Simulation summary

With CCSD(T)//ωB97X-D3(BJ), we obtain for dissociative ionization of gaseous CoCl₂(AsH₃) into CoCl(AsH₃) + Cl⁺ + 2 e⁻ by electron impact (remark: not checked against measurements) a 0 K thermochemical threshold energy of 16.45 eV.